Computed values

| crystal | system | functional | remark | quadrupole coupling C_Q of ⁷¹Ga [MHz] |
|---|---|---|---|---|
| InGaZnO4 in the amorphous state | Ga atom (bonded to 4 O; 2.60 Å from the defect) at interstitial H (charge +1; as a hydroxyl; nearest metals Ga at 2.4 Å, Ga at 2.6 Å, In at 2.7 Å, In at 2.8 Å and In at 2.8 Å) | HSE06 on r2SCAN geometries | such values missed their lab check; a learned potential made the glass | -9.2 |